Simulation summary

| Formula | System | Functional | Remark | Initial-state ΔBE(Zn 1s) vs. the Zn mean in the defect-free film [eV] | Zn 1s binding energy shift in the initial-state approximation, relative to the same atom without the defect [eV] |
|---|---|---|---|---|---|
| InGaZnO4 quenched into the amorphous state at 3 K ps⁻¹ | Zn atom (bonded to 4 O; 2.95 Å from the defect) at an O vacancy holding one H (charge +1; as H on metal; the missing O was bonded to 1 In, 1 Ga and 2 Zn; nearest metals Zn at 1.8 Å, In at 2.2 Å, Zn at 2.3 Å, Zn at 3.0 Å and Ga at 3.1 Å) | r²SCAN | not checked against measurements; a learned potential made the glass; without the cell's charged background, about 0.2 eV higher per unit of positive charge; with the core hole its sign may differ | 0.21 | 0.00 |